Simulation summary

[r2SCAN] HfOS in P4/nmm: electron mass m* in the basal (ab) plane = 0.32 m_0, electron effective mass along c = 0.73 m_0
[r2SCAN+rVV10] monoclinic ordered GeSe0.5S0.5 in P21/m, No. 11: electron effective mass at 2° from the c axis = 0.22 m_0, effective electron mass at 2° to the a* axis = 0.50 m_0, electron m* (∥ b) = 0.80 m_0
[r2SCAN] monoclinic TlVO2F2 in P21/m, No. 11: electron m* (∥ b) = 0.77 m_0
[r2SCAN+rVV10] C11H9F2NO2 in P-1: me* at 17° from b = 6.2 m_0, me* at 7° from a = 23 m_0
[r2SCAN+rVV10] Nb3SBrCl6 in P3m1: electron mass m* in the basal (ab) plane = 7.3 m_0, electron effective mass along c = 1.8 m_0
[r2SCAN] monoclinic Cs2K2NaReO6 in C2/m, No. 12: electron m* at 3° relative to [101] = 0.70 m_0, electron m* (∥ b) = 2.0 m_0, me* along [10−1] = 3.6 m_0
[r2SCAN+U+rVV10] tetragonal TlAgMnI4 in I-4, No. 82: electron mass m* in the basal (ab) plane = 1.1 m_0, electron effective mass along c = 1.2 m_0
[r2SCAN+rVV10] KRuHCl6 in P-1: electron m* at 8° relative to [101] = 2.6 m_0, electron effective mass at 10° from the normal to the ac plane = 12 m_0